rhombohedral Ti$_{2}$AsTe$_{2}$ (R$\bar{3}$m) | r2SCAN+rVV10 | shear modulus of elasticity 28 GPa | elastic modulus (E) 69 GPa
rhombohedral CaSc$_{2}$O (R$\bar{3}$m), NSP calculation | r²SCAN | shear modulus of elasticity 20.8 GPa | elastic modulus (E) 56 GPa